First-principles data

| Formula | Space group | Case | Theory | Remark | Smallest-magnitude principal value of the ²⁷Al hyperfine tensor [MHz] | Intermediate-magnitude principal component of A(²⁷Al) [MHz] | Largest-magnitude principal component of A(²⁷Al) [MHz] |
|---|---|---|---|---|---|---|---|
| α-Al2O3 | R-3c | C on Al's site, charge +2, spin 1/2, about C1 symmetry, nucleus: Al with 5 O at 1.80 to 1.93 Å, 1.88 Å from the atom with the most spin | DFT-HSE06 | the isotropic part lacks core polarization | -16.9 | -20.0 | -20.3 |
| w-AlN | - | nearest-neighbor O_{N}–Va_{N} pair, charge -1, spin 1/2, about Cs symmetry, nucleus: Al with 3 N at 1.92 to 1.93 Å and 1 Al at 2.61 Å, 2.61 Å from the atom with the most spin | DFT-HSE06 | the isotropic part lacks core polarization | -36.3 | -40.7 | -44.6 |